Calculated properties

At the the RPA on a reaction (on r2SCAN's orbitals) level, Na$_2$NiH$_5$ (space group P4/nmm, No. 129) (reaction: release_H2) shows an energy to give off H2 by the RPA of -0.40 eV per molecule. At the DFT (r2SCAN) level, Ca2ZrSi4O12 (space group P21/m) shows a formation energy of -3.27 eV/atom.